Simulation summary

* a single Ta adatom on Pt(111) under 3% of biaxial tension: RPBE (remark: the same calculation in r2SCAN+rVV10 missed its lab check on metal adatoms; the program warned about an electronic state) adsorption energy from the free atom (negative if bound) -7.948 eV